Simulation summary

Al (space group Fm3̄m, cubic), Br trapped at a vacancy, Br neighboring 12 Al, incl. vacancy formation, μ_Br from Br₂(g); r2SCAN+rVV10 on rescaled r2SCAN geometries (remark: not checked against measurements); solution energy (without zero-point energy) 2.02 eV; solution energy (with zero-point energy from r2SCAN) 2.03 eV
RuSi (space group Pm-3m), Y on Ru's site; RPBE on r2SCAN geometries (remark: not checked against measurements; may not be converged with the cell's size); solution energy (against bulk Y and bulk Ru) 3.39 eV
AlOs (space group Pm3̄m, cubic), Ru replacing Al; RPBE on r2SCAN geometries (remark: not checked against measurements); solution energy (against bulk Ru and bulk Al) 1.85 eV
interstitial Mo in amorphous MgSiO₃, q = +4, E_F = E_g/2 above the VBM, average of the lowest-energy sites of all cells; DD-PBE0 on r2SCAN geometries (remark: not checked against measurements; a learned potential made the glass); solution energy (against a free Mo atom) -2.23 eV
TiSi₂ (space group Fddd, orthorhombic), Re replacing Si; r2SCAN meta-GGA (remark: not checked against measurements); solution energy (against bulk Re and bulk Si) 1.61 eV
an extra Ge atom in amorphous NbN, relaxed from the largest voids, mean over sites; RPBE on r2SCAN geometries (remark: not checked against measurements; a learned potential made the glass; the glass settled further at some sites); solution energy (against bulk Ge) 1.33 eV
MoP (space group P6̄m2, hexagonal), Ag replacing P; RPBE on r2SCAN geometries (remark: not checked against measurements); solution energy (against bulk Ag and bulk P) 3.87 eV
an extra Co atom in amorphous SnO2, charge +3, Fermi level at mid-gap, mean over cells' lowest sites; DD-PBE0 on r2SCAN geometries (remark: not checked against measurements; a learned potential made the glass); solution energy (against a free Co atom) -7.50 eV